Computed values

compound & space group & case & method & indium displacement from the lattice site in the +1 charge state [angstrom] \\
\hline
rutile SnO$_2$ & P4$_2$/mnm, no. 136 & substitutional indium on the tin site & hybrid DFT (HSE06) & 0.25 \\